DFT results

- InKSb3P in No. 62: r2SCAN E_form -0.28 eV atom⁻¹
- Ca8Li2O9 in No. 166: r2SCAN E_form -3.02 eV atom⁻¹
- SnCuY3S7 in No. 173: r2SCAN E_form -1.67 eV atom⁻¹
- Pt2Ba6Si in No. 164: r2SCAN+rVV10 E_form -0.49 eV atom⁻¹